crystal & space group & system & method & remark & surface energy [J/m2] \\
\hline
monoclinic As₂BaHg₂O₈(210) & P2₁/c, monoclinic & - & r²SCAN & perhaps lowered by a distortion & 0.42 \\
trigonal Ga₂Ir₃Mn(112̄0) & P3̄m1, trigonal & - & r²SCAN & - & 1.89 \\
orthorhombic Al₂MnO₂Ru₃Zr₆(011) & Imm2, orthorhombic & - & r²SCAN & - & 1.99 \\
B8O3S6 & P321 & (10-10) surface & r2SCAN+rVV10 & - & 1.03 \\